r2SCAN run on V3W5 (#123), (110) surface, 6.5 Å thick layer finished: density of states within about 0.2 eV of the Fermi energy = 1.042 states/eV per atom
HSE06 run on WZnAl2 (I-4m2), (100) surface, 3.7 Å film finished: density of states within about 0.2 eV of the Fermi energy = 0.365 states/eV per atom
r2SCAN+rVV10 run on NbNiSi (#129), (100) surface, 5.3 Å thick layer finished: density of states within about 0.2 eV of the Fermi energy = 0.871 states/eV per atom
PBEsol run on Sc4AgZn (#123) finished: density of states within about 0.2 eV of the Fermi energy = 1.673 states/eV per atom
PBEsol run on Ta2Te3 (C2/m), sheet, 1 layer finished: density of states within about 0.2 eV of the Fermi energy = 0.407 states/eV per atom
HSE06 run on CmAs (#225) finished: density of states within about 0.2 eV of the Fermi energy = 0.079 states/eV per atom, degree of spin polarisation around E_F = 65.30 %, maximum site-projected spin moment = 6.812 μB
r2SCAN+rVV10 run on MoCr4 (#87), (110) surface, 9.1 Å thick layer finished: density of states within about 0.2 eV of the Fermi energy = 0.816 states/eV per atom
r2SCAN run on Ni5Al (#189), (10-10) surface, 11.2 Å thick layer finished: density of states within about 0.2 eV of the Fermi energy = 0.970 states/eV per atom, degree of spin polarisation around E_F = -58.02 %, maximum site-projected spin moment = 0.720 μB
TM run on Co (P6/mmm), (10-11) surface, 9.8 Å film finished: density of states within about 0.2 eV of the Fermi energy = 0.937 states/eV per atom, degree of spin polarisation around E_F = -68.59 %, maximum site-projected spin moment = 1.923 μB
PBEsol run on MoRh4Pt4 (I4/mmm), (100) surface, 12.2 Å film finished: density of states within about 0.2 eV of the Fermi energy = 1.243 states/eV per atom
PBEsol run on HfTaC2 (#129), (110) surface, 9.0 Å thick layer finished: density of states within about 0.2 eV of the Fermi energy = 0.211 states/eV per atom
r2SCAN+SOC run on Sc5BiSe4 (#71) finished: density of states within about 0.2 eV of the Fermi energy = 0.562 states/eV per atom